1. SrCa3N4H2 (P1): r2SCAN+SOC (remark: doubtful: it includes the strain energy of another functional's geometry) enthalpy of formation -0.69 eV atom⁻¹
2. Ca$_3$Li$_2$Sr (No. 99): PET-MAD-S 1.6 (machine-learned potential) enthalpy of formation 0.01 eV atom⁻¹
3. As$_3$SbSn$_2$Zn$_2$ (No. 5): DFT-PBEsol enthalpy of formation -0.10 eV atom⁻¹
4. Mg2Cd2Sn2Se5S (Cm): DFT-PBEsol enthalpy of formation -0.72 eV atom⁻¹
5. Ag$_4$AuZr (No. 191): SevenNet-l3i5 (machine-learned potential) enthalpy of formation -0.05 eV atom⁻¹
6. AlAs$_2$In$_2$N (No. 156): DFT-r2SCAN enthalpy of formation -0.31 eV atom⁻¹
7. AgCaLaMg (No. 216): DFT-HSE06 enthalpy of formation -0.18 eV atom⁻¹
8. AuBa$_4$CuMg$_2$Sn$_4$ (No. 44): r2SCAN+SOC enthalpy of formation -0.60 eV atom⁻¹
9. Ge$_2$SSe (No. 122): DFT-r2SCAN enthalpy of formation 0.13 eV atom⁻¹
10. Hg2Mg3S2Te3 (R3m): DFT (LDA) (remark: doubtful: it includes the strain energy of another functional's geometry) enthalpy of formation -0.64 eV atom⁻¹
11. Nb6Cu5Rh (C2/m): DFT-HSE06 enthalpy of formation 0.03 eV atom⁻¹
12. BaCaSi$_4$ (No. 119): DFT-HSE06 (remark: doubtful: it includes the strain energy of another functional's geometry) enthalpy of formation -0.30 eV atom⁻¹
13. Sn2SiS2Se4 (P3m1): vdW-DF3-opt2 enthalpy of formation -0.35 eV atom⁻¹
14. B$_4$NbNi (No. 65): PET-OMat-S (machine-learned potential) enthalpy of formation -0.30 eV atom⁻¹
15. Ta4C2Se2TeS (Cm): DFT (LDA) (remark: doubtful: it includes the strain energy of another functional's geometry) enthalpy of formation -0.82 eV atom⁻¹
16. In3AlSbP3 (Pm): TPSS (remark: doubtful: it includes the strain energy of another functional's geometry) enthalpy of formation -0.19 eV atom⁻¹